First-principles data

1. reduced-density amorphous SiO₂, reaction Si-O + HCl → Si-Cl + H-O of one molecule with one Si-O bond, one site chosen for a low-lying TS, d(Si–O) = 1.62 Å, ∠Si–O–Si = 123°, 4 O on the attacked Si, 2 Si on the leaving O: r2SCAN+rVV10 (remark: barely checked against measurements; the glass is a bond-switching model; probably about 0.2 eV too low, to judge by coupled cluster on molecules; the attacked bond doesn't fully break) E_TS (vs. free gas + empty glass) 0.60 eV, energy barrier relative to the most stable pre-reaction complex at the bond 0.95 eV
2. (2×1) Si(100) with Cl on every dimer atom, one each, etch step (*Si)SiCl3 + Br(g) → *Si• + SiBrCl3(g) (Br• breaking the last Si-Si back bond; once the site has reacted with 2 Cl2), lateral cell area of 1.18 nm²: HSE06-D3(BJ)//r2SCAN+rVV10 (remark: this method missed its lab check on barriers; a lower path may exist; includes the strain of a crowded layer; semilocal DFT tends to lower or remove radicals' barriers; without the halogen atom's spin-orbit coupling) energy of the transition state relative to the isolated reactants 0.49 eV
3. silicon-rich hydrogenated amorphous silicon nitride (SiN:H) with 13% H (modelled as Si52N56H16), reaction Si-Si + HCl → Si-Cl + H-Si of one molecule with one Si-Si bond, mean over 3 typical bonds: r2SCAN+rVV10 (remark: barely checked against measurements; the glass is a bond-switching model; probably about 0.2 eV too low, to judge by coupled cluster on molecules; many such bonds gave no path; at some sites the attacked bond doesn't fully break) E_TS (vs. free gas + empty glass) 2.50 eV, energy barrier relative to the most stable pre-reaction complex at the bond 0.63 eV
4. hydrogenated amorphous silicon carbide (SiC:H) with 42% H (modelled as Si40C44H60), reaction Si-H + HBr → Si-Br + H2 of one molecule with one Si-H bond, at one 1.48 Å bond picked as typical, with the attacked Si bonded to 1 H and 3 C, and the leaving H to 1 Si: rev-vdW-DF2 on r2SCAN+rVV10 geometries (remark: barely checked against measurements; the glass is a bond-switching model; probably about 0.2 eV too low, to judge by coupled cluster on molecules) E_TS (vs. free gas + empty glass) 1.66 eV, energy barrier relative to the most stable pre-reaction complex at the bond 1.06 eV
5. borophosphosilicate glass with a 3:2:14 molar ratio of boron to phosphorus to silicon (model composition Si₂₈B₆P₄O₇₅), reaction P=O + HCl → P(Cl)-OH of one molecule with one P=O bond, at a 1.45 Å bond chosen as representative, where the P under attack has four O neighbors at 1.45, 1.56, 1.56 and 1.58 Å and the O of the double bond is bonded to 1 P: r2SCAN on r2SCAN+rVV10 geometries (remark: barely checked against measurements; the glass is a bond-switching model; probably about 0.2 eV too low, to judge by coupled cluster on molecules; includes a lasting rearrangement of the glass) E_TS (vs. free gas + empty glass) 1.08 eV
6. low-k organosilicate glass (SiCOH) with a 1:3 CH3:Si ratio (Si₃₀C₁₀O₅₅H₃₀ supercell), reaction Si-O + CH3OH → Si-OCH3 + H-O of one molecule with one Si-O bond, one site chosen for a low-lying TS, d(Si–O) = 1.63 Å, ∠Si–O–Si = 126°, 4 O on the attacked Si, 2 Si on the leaving O: PBE0-D3(BJ) on r2SCAN+rVV10 geometries (remark: barely checked against measurements; the glass is a bond-switching model; probably about 0.2 eV too low, to judge by coupled cluster on molecules) E_TS (vs. free gas + empty glass) 0.33 eV, energy barrier relative to the most stable pre-reaction complex at the bond 0.91 eV
7. amorphous Hf2Si2O5N2, reaction Hf-O + NH3 → Hf-NH2 + H-O of one molecule with one Hf-O bond, mean over 3 typical bonds: PBE0-D3(BJ) on r2SCAN+rVV10 geometries (remark: barely checked against measurements; a learned potential made the glass; probably about 0.2 eV too low, to judge by coupled cluster on molecules; the search is unsure in glasses with a metal; at some sites the attacked bond doesn't fully break) E_TS (vs. free gas + empty glass) 1.71 eV
8. SiOₓ glass (x = 1.75, simulated as Si₄₀O₇₀), reaction Si-O + H2 → Si-H + H-O of one molecule with one Si-O bond, one site chosen for a low TS energy: bond length 1.65 Å, Si under attack bound to 2 O and 2 Si, departing O bound to 2 Si, ∠Si–O–Si = 146°: rev-vdW-DF2 on r2SCAN+rVV10 geometries (remark: barely checked against measurements; the glass is a bond-switching model; probably about 0.2 eV too low, to judge by coupled cluster on molecules) E_TS (vs. free gas + empty glass) 1.84 eV, energy barrier relative to the most stable pre-reaction complex at the bond 1.94 eV
9. porous organosilicate glass (SiCOH) with two methyl groups to three Si (modelled as Si27C18O45H54), reaction Si-CH3 + H2S → Si-SH + CH4 of one molecule with one Si-CH3 bond, lowest found in a search over such bonds: r2SCAN on r2SCAN+rVV10 geometries (remark: barely checked against measurements; the glass is a bond-switching model; probably about 0.2 eV too low, to judge by coupled cluster on molecules) E_TS (vs. free gas + empty glass) 2.30 eV
10. ZnSnO₃ (amorphous), reaction Sn-O + H2 → Sn-H + H-O of one molecule with one Sn-O bond, at one 1.96 Å bond chosen for a low-lying TS, where the attacked Sn has 5 O neighbors and the leaving O has 2 Zn and 1 Sn, at 104° and 124° to the bond: rev-vdW-DF2 on r2SCAN+rVV10 geometries (remark: barely checked against measurements; a learned potential made the glass; probably about 0.2 eV too low, to judge by coupled cluster on molecules; the search is unsure in glasses with a metal; reducing the cations instead may be far more favourable; the attacked bond doesn't fully break; the energy may include a settling of the glass; a higher saddle may lie on the way) E_TS (vs. free gas + empty glass) 1.04 eV
11. non-crystalline silicon oxycarbide containing 9 atom % C but no H (simulation cell Si₄₂C₁₀O₆₄), reaction Si-C + H2S → Si-SH + H-C of one molecule with one Si-C bond, one representative site: d(Si–C) = 1.93 Å, attacked Si neighbors 2 O + 2 C, leaving C neighbors 4 Si, ∠Si–C–Si = 108°, 111°, 127° from this bond: rev-vdW-DF2 on r2SCAN+rVV10 geometries (remark: barely checked against measurements; the glass is a bond-switching model; probably about 0.2 eV too low, to judge by coupled cluster on molecules) E_TS (vs. free gas + empty glass) 2.96 eV, energy barrier relative to the most stable pre-reaction complex at the bond 3.37 eV